With r2SCAN+rVV10, we obtain for an O atom (bonded to C and Ti; one of 2 alike) of intact adsorbed Ti(OMe)4 on clean (111) surface of copper (surface coverage 1.14 nm⁻²) a d_O-C of 1.41 Å, a d_O-Ti of 1.81 Å and a Δz above the uppermost heavy atom of the adsorbate-free surface of 4.5 Å.
With r2SCAN, we obtain for a single N atom inserted into amorphous Ta75Si25 (averaged over supercells, no ZPE correction) (remark: not checked against measurements; for H in metallic glasses such barriers are mostly above the measured ones; a learned potential made the glass) an activation energy of permeability (per atom, from N2 gas) of -0.48 eV.